First-principles data

When CdIn4P4Se (No. 160) is calculated with PET-MAD-S 1.6 (machine-learned potential) (remark: without LO-TO splitting), the highest optical phonon frequency at Γ is 331 1/cm.
When In2BiAs (No. 115) (using the In2BiSb cell parameters) is calculated with SevenNet-0+D3(BJ) (machine-learned potential), the C44 is 12.72 GPa, the Hill-averaged Poisson ratio is 0.304, the polycrystalline P-wave velocity is 2.597 km s⁻¹, the speed of sound (shear waves, polycrystal) is 1.379 km s⁻¹ and the Debye characteristic temperature from elastic data is 138.0 K.
When Cd4SSeTe2 (No. 42) is calculated with mBJ, the theoretical electronic band gap is 1.7 eV.
We ran SOGGA11 on GeSi11 (No. 157) and found that its theoretical electronic band gap is 0.0 eV.